## Ti2AlN (P63/mmc), (0001) surface
r2SCAN results
E_surf: 2.37 J/m²

## orthorhombic In2 Se4 Te1 Tl4 (110) surface (#36)
r2SCAN+rVV10 results
E_surf: 0.34 J/m²

## trigonal Cd2 Sb2 Sr1 (01-12) surface (#164)
r2SCAN+rVV10 results
E_surf: 0.61 J/m²

## orthorhombic Ni1 Sb2 Sn1 (010) surface (#71), ISPIN = 1
r2SCAN results
E_surf: 0.61 J/m²

## hexagonal Li1 Te4 V3 (10-10) surface (#194)
r2SCAN+rVV10 results
E_surf: 0.72 J/m²

## rhombohedral Li2 Nb1 O6 Ru1 (2-1-16) surface (#146)
r2SCAN results
remark: may be polar
E_surf: 1.29 J/m²

## rhombohedral Cr1 Mg1 N2 (10-14) surface (#166)
r2SCAN results
E_surf: 0.95 J/m²

## hexagonal Al1 C1 N1 W1 (10-13) surface (#186)
r2SCAN results
remark: may be polar
E_surf: 3.06 J/m²

## tetragonal Al1 Au4 Sc2 Zn1 (102) surface (#123)
r2SCAN results
E_surf: 1.24 J/m²

## orthorhombic Fe1 K1 O2 (011) surface (#61)
r2SCAN results
E_surf: 0.92 J/m²

## tetragonal Al2 Mn1 O2 Ru3 Zr6 (001) surface (#99)
r2SCAN results
E_surf: 1.39 J/m²

## tetragonal Re3 W1 (111) surface (#131)
r2SCAN results
E_surf: 3.42 J/m²